First-principles data

We ran PET-OMAD-S (machine-learned potential) on NaAgCl₂ (Amm2) and found that its G_Hill is 7.26 GPa and its Young's modulus (Voigt–Reuss–Hill average) is 20.28 GPa.
When In2Ga2P2SbAs (P1) is calculated with PET-MAD-S 1.6 (machine-learned potential), the G_Hill is 32.40 GPa, the Young's modulus (Voigt–Reuss–Hill average) is 82.38 GPa, the maximum zone-centre phonon frequency ω_max of the modelled cell is 343.3 cm^-1, the relative energy vs. the Pm ordering with 62% heteroatomic pairs is 10.27 meV atom⁻¹, the polycrystalline Poisson's ratio ν (Hill average) is 0.271 and the calculated Vickers hardness (empirical relation) is 4.893 GPa.